formula & symmetry & system & experiment & method & remark & result \\
\hline
WMoCuAl$_9$ & No. 149 & - & - & r²SCAN & - & near-Fermi-level density of states (DOS, window half-width ≈ 0.4 eV) 0.450 states/eV per atom \\
InGaNb$_2$O$_8$ & No. 3 & - & - & PBEsol & - & compression modulus 189 GPa \\
Sc$_5$Pd$_4$Zn & No. 123 & - & - & PET-MAD-S 1.6 (machine-learned potential) & - & frequency of the lowest Γ-point optical mode (negative values denote imaginary frequencies) 48.39 1/cm \\
Zr$_4$Ir$_4$Fe$_3$Co & No. 10 & - & - & PBEsol & - & E$_{form}$ -0.59 eV/atom \\
(1 1 0) ordered PbS$_{0.6}$Se$_{0.4}$ surface & No. 139 & 12.0-Å-thick slab & - & r²SCAN & - & surface energy γ 0.18 J m⁻² \\
monoclinic In$_2$Ge$_2$O$_7$ & - & - & band gap = 4.43 eV & ωB97X & - & theoretical maximum bandgap in the neighbourhood of the Fermi energy 8.724 eV; theoretical gap between the highest occupied and lowest unoccupied levels 8.724 eV \\
Ta4VN5 & P-6m2 & neutral B interstitial, 40-atom cell, from the pure elements & - & BEEF-vdW & doubtful: it includes the strain energy of another functional's geometry & E$_f$ 4.33 eV \\
La$_5$Ru$_3$Al$_2$ & No. 199 & neutral Al self-interstitial ($\mathrm{Al_{i}}$), 40 atoms per supercell & - & r²SCAN & - & largest displacement magnitude among host-lattice atoms 1.498 Å \\
Ba$_2$AlSiP & No. 2 & neutral antisite P on the Al sublattice ($\mathrm{P_{Al}}$), 30 atoms per supercell & - & HSE06 & - & theoretical gap between the highest occupied and lowest unoccupied levels 0.170 eV \\
(0 0 1) Y$_2$PbTe$_4$ surface & No. 12 & 13.6-Å-thick slab & - & r²SCAN & - & ionization potential 5.58 eV \\
(10-11) hexagonal close-packed Al surface & - & 10.9-Å-thick slab & Al (Fm-3m): mean surface energy = 0.98 J/m² (crystal-vapor) & CHGNet 0.3.0 (machine-learned potential) & - & surface energy γ 0.44 J m⁻² \\
ordered Zn$_{0.25}$Hg$_{0.75}$S & No. 186 & - & - & HSE06 & - & theoretical energy band gap 1.06 eV \\
Be$_4$SbAsN$_6$ & No. 8 & - & - & r²SCAN & - & transverse elastic wave velocity in the polycrystal 5.382 km s⁻¹; elastic Debye temperature θ$_D$ 845.1 K \\
L21 InCu$_{2}$Ho & - & $\mathrm{Mn_{Cu}}$ defect, on 1 of 16 sublattice sites & - & r²SCAN & doubtful: the cells may be in different spin or electronic states, so their differences needn't come from the stated change & near-Fermi-level density of states (DOS, window half-width ≈ 0.4 eV) 0.694 states/eV per atom; spin polarization ratio near the Fermi energy -54.91 % \\
CrRu$_3$ & No. 59 & - & - & HSE06 & - & near-Fermi-level density of states (DOS, window half-width ≈ 0.2 eV) 0.757 states/eV per atom \\
(11-20) In$_5$NP$_2$Sb$_2$ surface & No. 160 & 6.3-Å-thick slab & - & r²SCAN & doubtful: the cells may differ in a second way, such as a distortion that only some of them made, so their differences needn't come from the stated change & theoretical smallest direct gap 0.890 eV \\
Ta$_2$AuAl & No. 71 & Pt-on-Au substitution ($\mathrm{Pt_{Au}}$), 1 in every 9 substituted & - & HSE06 & - & near-Fermi-level density of states (DOS, window half-width ≈ 0.4 eV) 0.455 states/eV per atom \\
(1 1 0) L10 CoNi surface & No. 123 & 8.6-Å-thick slab & - & PBEsol & - & average nearest-neighbor distance ⟨d$_{NN}$⟩ 2.389 Å; film thickness measured between the outermost atomic centers 6.783 Å; shortest interatomic contact 2.371 Å \\
ScTiIr & P31m & - & - & rev-vdW-DF2 & - & near-Fermi-level density of states (DOS, window half-width ≈ 0.4 eV) 1.066 states/eV per atom \\
Sr$_6$TiMnSn$_2$O$_{14}$ & No. 38 & - & - & PBEsol & doubtful & m$_h$* (harmonic average over directions) 3.105 m_e \\
(1 1 0) MgLa$_2$Al surface & No. 225 & 13.5-Å-thick slab & - & PBEsol & - & work function 3.33 eV \\
Ba$_4$CaMg$_3$Ge$_4$ & No. 6 & - & - & PBEsol & - & volume 28.5 Å3/atom \\
Cs$_2$MoOF$_5$ & - & (100)-cut slab, roughly 10 Å in thickness, a {110} face of the cubic parent, outermost fluorine substituted with chlorine & - & vdW-DF-cx & - & ionization potential 4.99 eV \\
CaMnFeC$_2$ & No. 43 & - & - & PBEsol+DMFT & - & maximum long-time d-shell magnetic moment in the paramagnetic phase 0.434 μ_B; largest instantaneous d-shell magnetic moment 1.902 μ_B; m*/m$_{band}$ 1.455 \\